DFT results

Crystal, Space group, System, Functional, Remark, Formation energy [eV]
La2PdCu3, Fmmm, "neutral vacancy on the lanthanum sublattice (next to 8 Cu and 4 Pd), 36 atoms per supercell, pure elements as reference", GGA-PBEsol, -, 3.87
CaZn3F8, Cm, "neutral vacancy on the fluorine sublattice (site 5 of 8), 36 atoms per supercell, pure elements as reference", SevenNet-l3i5 (machine-learned potential), -, 4.11
Pt5TlAs, P4/mmm, "neutral vacancy on the platinum sublattice (12-fold site), 28 atoms per supercell, pure elements as reference", GGA-PBEsol, -, 0.34
Al6PAs3Sb2, P3m1, "neutral vacancy on the antimony sublattice (site 1 of 2), 48 atoms per supercell, pure elements as reference", MACE-MPA-0 (machine-learned potential), -, 2.40
filled skutterudite CeRu4P12, -, "neutral antisite phosphorus on the ruthenium sublattice, 34 atoms per supercell, pure elements as reference", GAM, doubtful, 2.85
Mn5FeGe3, P6_3/mcm, "neutral vacancy on the germanium sublattice, 36 atoms per supercell, pure elements as reference", HSE06 hybrid DFT, doubtful: it includes the strain energy of another functional's geometry, 0.00
BaPbI, -, "neutral vacancy on the lead sublattice in a sheet, 24 atoms per supercell, pure elements as reference", MACE-MPA-0 (machine-learned potential), -, 0.55
Cd3S2Se, Immm, "neutral vacancy on the cadmium sublattice (site 1 of 2), 30 atoms per supercell, pure elements as reference", SevenNet-0 (machine-learned potential), -, 1.51
Nb5WC2N4, Imm2, "neutral vacancy on the niobium sublattice (site 3 of 3), 24 atoms per supercell, pure elements as reference", r2SCAN meta-GGA, -, 5.24
VRuIr6, P4/mmm, "neutral antisite iridium on the ruthenium sublattice, 32 atoms per supercell, pure elements as reference", r2SCAN meta-GGA, -, 0.14
In4Ga2PAs5, Pmm2, "neutral vacancy on the arsenic sublattice (site 5 of 5), 24 atoms per supercell, pure elements as reference", DFT-LDA, doubtful: it includes the strain energy of another functional's geometry, 2.52
TaW2Mo, F-43m, "neutral vacancy on the molybdenum sublattice, 32 atoms per supercell, pure elements as reference", r2SCAN meta-GGA, -, 3.94
PtGaSi, F-43m, "neutral antisite silicon on the gallium sublattice, 48 atoms per supercell, pure elements as reference", r2SCAN+SOC, doubtful: it includes the strain energy of another functional's geometry, -0.01
I, Cmcm, "neutral vacancy (site 2 of 2), 32 atoms per supercell, pure elements as reference", HSE06+D3(BJ), doubtful: it includes the strain energy of another functional's geometry, 1.49
Ge13Si, R3, "neutral vacancy on the germanium sublattice (site 5 of 5), Si-rich limit, 42-atom supercell", MACE-MPA-0 (machine-learned potential), -, 2.01
Ti3Pd2Al2, R-3m, "neutral interstitial carbon, 28 atoms per supercell, pure elements as reference", r2SCAN meta-GGA, -, 0.41
InGa4BP6, P1, "neutral vacancy on the phosphorus sublattice (site 6 of 6), 24 atoms per supercell, pure elements as reference", HSE06 hybrid DFT, doubtful: it includes the strain energy of another functional's geometry, 1.79
Hf3Ti3Ge2Si, P31m, "neutral vacancy on the titanium sublattice, 27 atoms per supercell, pure elements as reference", mBEEF, doubtful: it includes the strain energy of another functional's geometry, 3.21
Cd3ZnSe2Te2, Pm, "neutral vacancy on the tellurium sublattice (next to 2 Cd and 2 Zn), 32 atoms per supercell, pure elements as reference", r2SCAN+D3(BJ)-ATM, doubtful: it includes the strain energy of another functional's geometry, 2.99
Ti2WMoS8, Imm2, "neutral H interstitial, 24-atom cell, from the pure elements", HSE06+D3(BJ), doubtful: it includes the strain energy of another functional's geometry, 0.02
CaLaCo4, F-43m, "neutral antisite lanthanum on the calcium sublattice, 24 atoms per supercell, pure elements as reference", SevenNet-0 (machine-learned potential), -, -0.50
TiCo2Al5, I4/mmm, "neutral interstitial carbon, 32 atoms per supercell, pure elements as reference", r2SCAN meta-GGA, -, 0.05
Ba2LaFe3O9, P-3m1, "neutral Ba vacancy, 45-atom cell, from the pure elements", r2SCAN meta-GGA, -, 7.92
Hf5TiC2N4, P-3m1, "neutral antisite titanium on the hafnium sublattice (site 2 of 3), 36 atoms per supercell, pure elements as reference", HSE06 hybrid DFT, doubtful: it includes the strain energy of another functional's geometry, 0.18